DFT results

IrPdGe2 in Pmn21, (100) surface, 10.9 Å film by r²SCAN → work function 4.69 eV
Sr-Mg-Zn-Ga compound SrMgZnGa$_2$ in I$\bar{4}$m2, no. 119, (100) facet, thickness t = 6.5 Å by r²SCAN → work function 3.55 eV
Sc-Pt-In compound ScPt$_2$In, (110)-oriented film, approximately 7 Å thick, with Cd on the outermost In sites by HSE12s+SOC (remark: doubtful) → work function 4.52 eV
Hf-Ti-Mo-Ni compound HfTiMoNi in F$\bar{4}$3m, no. 216, (110) facet, thickness t = 4.4 Å by HSE → work function 4.00 eV
La3Ni4Si2 in C2/m, (010) surface, 6.0 Å film by r2SCAN+rVV10 → work function 3.31 eV
Hf$_6$AuAs$_2$ (hafnium gold arsenide) in P$\bar{6}$2m, no. 189, (10$\bar{1}$0) facet, thickness t = 19.3 Å by r²SCAN → work function 3.98 eV
ErTiGe (erbium titanium germanide), (001)-oriented film, thickness: approx. 8 Å by LDA+U → work function 2.92 eV
La-Pd-Al compound LaPd$_5$Al$_2$ in I4/mmm, no. 139, (100) facet, thickness t = 4.2 Å by HSE → work function 3.80 eV
MgHfZn in P4/nmm, (100) surface, 6.4 Å film by HSE → work function 3.44 eV
Cu2HgSiS4 in I-42m, (100) surface, 8.1 Å film by GGA-PBEsol → work function 5.82 eV
Pd-Sn compound Pd$_2$Sn$_3$ in P6$_3$/mmc, no. 194, (0001) facet, thickness t = 13.0 Å by WC → work function 4.09 eV
Ca-Mg-In compound Ca$_3$Mg$_2$In$_2$, (001)-oriented film, roughly 10 angstroms thick, using the ordered phase's crystallographic axes, outermost calcium atoms replaced by lithium by vdW-DF2 → work function 3.58 eV
BaSrGe$_3$ (barium strontium germanide) in Cmcm, no. 63, (001) facet, thickness t = 8.4 Å by r2SCAN+SOC → work function 3.08 eV
Sr-Rh-Bi compound SrRh$_2$Bi$_2$ in P2$_1$/m, no. 11, (010) facet, thickness t = 9.5 Å by r²SCAN (remark: doubtful: the cells may differ in a second way, such as a distortion that only some of them made, so their differences needn't come from the stated change) → work function 3.83 eV
Ta$_2$Mo$_3$S$_{10}$ (tantalum molybdenum sulfide) in Cm, no. 8, 2D sheet, 1-layer slab by r2SCAN+SOC → work function 6.01 eV
Sr$_2$ZnPAs, (100)-oriented film, roughly 14 angstroms thick, using the ordered phase's crystallographic axes, outermost phosphorus atoms replaced by antimony by r²SCAN → work function 3.29 eV
Hf4AuGeN2 in P-6m2, (11-20) surface, 8.0 Å film by HSE → work function 3.51 eV
W-Pt compound WPt$_5$ in R32, no. 155, (10$\bar{1}$0) facet, thickness t = 6.9 Å by LDA → work function 5.17 eV
HfZrNbS$_6$ (hafnium zirconium niobium sulfide) in P312, no. 149, 2D sheet, 1-layer slab by HSEsol → work function 5.45 eV
Sc-Zn-Al compound Sc$_2$ZnAl in P4/mmm, no. 123, (110) facet, thickness t = 9.3 Å by GGA-PBEsol → work function 3.83 eV
YCuP (yttrium copper phosphide) in P$\bar{6}$m2, no. 187, (11$\bar{2}$0) facet, thickness t = 5.8 Å by GGA-PBEsol → work function 3.80 eV
Ru-Rh-Co compound Ru$_3$Rh$_3$Co in R3m, no. 160, (11$\bar{2}$0) facet, thickness t = 4.0 Å by GGA-PBEsol → work function 4.47 eV
WInO$_4$ (tungsten indium oxide) in Cmmm, no. 65, (010) facet, thickness t = 3.5 Å by HSEsol → work function 4.19 eV
BaAg$_2$AlSe$_4$ (barium silver aluminum selenide) in I222, no. 23, (100) facet, thickness t = 10.4 Å by r²SCAN (remark: doubtful: a label or description may not fit the structure that was computed) → work function 5.73 eV